r2SCAN gives the (100) surface of Mg2Ti3Nb4N9 [Fm-3m] a surface energy γ of 1.31 J/m².
r2SCAN+rVV10 predicts that CuPS<sub>2</sub> [No. 15] has a magnetization M of 0.00 μB per atom.
r2SCAN gives InY<sub>3</sub>SbAsTe<sub>2</sub> [No. 160] a shear modulus of 33 GPa and an E of 78 GPa.
r2SCAN predicts that Ga<sub>2</sub>SeO<sub>6</sub> [No. 136] has a crystal density of 6.03 g/cm³, an energy above the lowest-energy combination of other phases of 60 meV per atom and a cohesive energy of 4.17 eV atom⁻¹.
HSE06 predicts that Pb<sub>2</sub>RbI<sub>2</sub>Br<sub>3</sub> [No. 121] has a calculated direct band gap of 3.43 eV and a calculated band gap in the presence of spin-orbit coupling of 2.64 eV.
G0W0@r2SCAN, with the vacuum from r2SCAN predicts that HfCa<sub>2</sub>O<sub>4</sub>(111) surface [No. 55] has an E<sub>vac</sub> − E<sub>VBM</sub> (G0W0, lowest-energy surface) of 6.56 eV and a G0W0 electron affinity of the most stable surface of 0.29 eV.
r2SCAN+rVV10 predicts that ordered Mg<sub>0.5</sub>Hg<sub>0.5</sub>SiP<sub>2</sub> [No. 82] has a formation enthalpy of -0.32 eV atom⁻¹.
r2SCAN+rVV10 gives W<sub>3</sub>SeF<sub>16</sub> [No. 2] a formation enthalpy of -2.73 eV atom⁻¹.